Computed values

orthorhombic InGaAlP₃ [Imm2] / LDA / theoretical smallest valence-to-conduction band gap at the same k-point 1.402 eV